Calculated properties

r2SCAN meta-GGA run on hexagonal Hf6IrSe2 (hafnium iridium selenide) [P-62m] finished: imaginary part of the interband dielectric function at 0.5 eV = 52, imaginary part of the interband dielectric function at 0.75 eV = 62, imaginary part of the interband dielectric function at 1 eV = 42, imaginary part of the interband dielectric function at 1.25 eV = 26, imaginary part of the interband dielectric function at 1.5 eV = 33, imaginary part of the interband dielectric function at 2 eV = 25
HSE06 hybrid DFT run on cubic Cu2CoO4 (copper cobalt oxide) [Fd-3m] finished: theoretical energy gap = 1.11 eV
r²SCAN+rVV10 run on tetragonal intermetallic CsMnBi [P4/nmm] finished: stiffness coefficient c11 = 47.0 GPa, stiffness coefficient c12 = 4.3 GPa, stiffness coefficient c13 = 13.2 GPa, stiffness coefficient c33 = 28.5 GPa, stiffness coefficient c44 = 6.8 GPa, stiffness coefficient c66 = 20.8 GPa
r²SCAN+rVV10 run on monoclinic C5HBrClN3S [P21/c] finished: hydrogen electric field gradient (V_zz) = 2.75 ×10²¹ V/m², H-site field-gradient asymmetry parameter = 0.07, magnitude of the H quadrupole coupling constant = 0.190 MHz, highest pure quadrupole resonance frequency of hydrogen = 0.146 MHz, sulfur electric field gradient (V_zz) = 19.5 ×10²¹ V/m², S-site field-gradient asymmetry parameter = 0.07
r2SCAN meta-GGA run on tetragonal intermetallic WNi12Sn3 [P4/mmm] finished: Sn 5p orbital occupancy per atom = 3.0, occupied Sn 5p band centre relative to E_F = -4.78 eV
r²SCAN+U run on HoCu3Fe4O12 [Im-3] finished: O 2p orbital occupancy per atom = 5.1, barycentre of the filled part of the O 2p band referenced to the valence band edge E_v = -3.06 eV
HSE06 hybrid DFT run on cubic LuNi7O12 (lutetium nickel oxide) [Im-3] finished: magnitude of the largest Ni magnetic moment within atomic spheres = 1.10 Bohr magnetons
r2SCAN meta-GGA run on tetragonal intermetallic Ti3RuPd4 [P4/mmm], 99Ru Mössbauer parameters finished: isomeric shift of ruthenium referred to Ru metal = -0.02 mm/s, Ru quadrupole interaction eQV_zz = -0.36 mm/s, ruthenium electric field gradient (V_zz) = -4.59 ×10²¹ V/m², Ru-site field-gradient asymmetry parameter = 0.00